Within LAK on r2SCAN geometries, an O atom (bonded to 4 In; 3.97 Å from the defect) at an O vacancy holding one H (charge +1; as H on metal; the missing O was bonded to 2 In and 1 Ga; nearest metals Ga at 1.9 Å, In at 2.1 Å, In at 2.7 Å, In at 3.3 Å and In at 3.5 Å) in amorphous In-Ga oxide (In:Ga = 2:1) (remark: such values missed their lab check; a learned potential made the glass) is found to have a ¹⁷O quadrupolar coupling constant C_Q of 3.01 MHz.

Within rev-vdW-DF2, an ordered monolayer of the carboxylic acid C7H5F9O2 (R-COOH → RCOO* + ½ H2, R = 1H,1H,2H,2H-perfluorohexyl) on pristine (0001) facet of Ru (1-molecule cell, 2.65 molecules/nm²) (remark: not checked against measurements) is found to have a reaction energy per molecule relative to the uncoated surface and gas-phase molecules (negative = favorable) of -1.70 eV, a grafting energy per unit area from the vapour onto the ungrafted surface (negative = favourable) of -4.5 eV/nm² and a bare-substrate work function of 5.35 eV.

a V_O defect in the vicinity of the interface between a-Al2O3 and the (11-20) surface of ZnO (2.4 Å into the ZnO from interface 2, at a site bonded to 4 Zn, Fermi level at the VBM of ZnO, against O2 molecules) was studied in HSE06 (remark: one site in one model; not converged with the cell's size; not checked against measurements), where its E_f (q = +2) equals -0.05 eV, its E_f (q = +1) equals 2.11 eV and its E_f (q = 0) equals 3.89 eV.

Within ωB97M-V//r2SCAN+rVV10, MeOH adsorbed on bare anatase TiO2(001) (coverage 0.78 per nm², reacted: split into CH3O (on Ti) and H (on O), 1 O-H bond opened) (remark: the real surface's reconstruction is left out; the surface is metastable, as it has a lower form; other products may be lower) is found to have an E_ads for reactive adsorption from the gas phase (negative if exothermic) of -2.24 eV.

Within r2SCAN on HSE06 geometries, interstitial hydrogen neighboring sulfur at a substitutional site in cubic diamond (C) (charge 0, spin 1/2, about Cs symmetry, nucleus: C with 3 C at 1.51 to 1.54 Å and 1 S at 1.78 Å, 1.78 Å from the atom with the most spin) is found to have a Voronoi spin population of the atom of 0.085 electrons.

An ordered monolayer of the amine C10H6F17N (R-NH2 → RNH2*, R = 1H,1H,2H,2H-perfluorodecyl) on bare Rh(111) (2.3 molecules per nm², 1 per cell) was studied in optB88-vdW on rev-vdW-DF2 geometries (remark: this kind of calculation missed its lab check; such changes were mostly too negative; noisy by about 0.05 eV), where its overlayer-induced change in work function ΔW equals -1.23 eV.

A nitrogen–aluminum divacancy in AlN (N↑ − N↓ equivalent to 1 μB at q = +1 and 0 μB at q = 0, higher-lying local minimum at q = 0) was studied in HISS (remark: such values missed their lab check), where its FWHM at 0 K of the luminescence from electron capture by a centre of charge +1 equals 0.61 eV and its spectral width of the emission at T = 0 K (h⁺ capture, initial q = 0) equals 0.58 eV.

Within r2SCAN, interstitial H in amorphous In-Sn oxide (In:Sn = 5:1) (charge -1, with H bonded to In at 1.83 Å, In at 2.03 Å, and 2.29 Å from the nearest O) (remark: a learned potential made the glass; this method's wavenumbers just missed their lab check) is found to have a wavenumber of the stiffest harmonic H mode of 1459 cm⁻¹ and a net Bader charge of H of -0.41 e.

An In atom (bonded to 5 O at 2.02 to 2.20 Å) in amorphous phase of InGaZnO4 (3 K/ps quench) (quenched sample no. 6, free of defects) was studied in HSE06 on r2SCAN geometries (remark: such values missed their lab check, which had only other elements; a learned potential made the glass; the sign means little, as η is near 1), where its ¹¹⁵In NMR quadrupolar coupling parameter C_Q equals 90 MHz.

Within r2SCAN, an O atom (bonded to 2 In and 2 Zn; 2.75 Å from the defect) at interstitial H (charge -1; as H on metal; nearest metals Zn at 1.6 Å, In at 1.8 Å, Zn at 2.3 Å, Zn at 3.3 Å and In at 3.4 Å) in amorphous In-Zn oxide (In:Zn = 1:2) (remark: such values missed their lab check; a learned potential made the glass; usually not the lowest form at this charge) is found to have a ¹⁷O quadrupolar coupling constant C_Q of -3.89 MHz and an electric field gradient asymmetry parameter of 0.88.

Within r2SCAN ΔSCF, chromium substituting for lanthanum in A-type La2O3 (charge +3, atom: O with 1 Cr at 1.65 Å and 3 La at 2.76 to 3.23 Å, 1.6 Å from the defect) (remark: such values missed their lab check; less sure, as charge may have moved towards the hole) is found to have an O 1s BE shift referenced to the same crystallographic site in the pristine host of 2.53 eV, an O 1s binding energy minus its site-averaged value in the defect-free lattice of 2.66 eV and a final-state relaxation contribution to the O 1s BE shift from the perfect-lattice value at the same site of -0.63 eV.

Interstitial lithium neighboring magnesium substituting for silicon in alpha-quartz O2Si (charge +1, spin 1, about C2 symmetry, nucleus: O with 1 Si at 1.68 Å and 1 Mg at 1.96 Å, with the most spin, mean of 2 alike) was studied in HSE06 (remark: the ground state is unsure), where its integrated p spin density inside the atomic PAW sphere equals 0.683 electrons.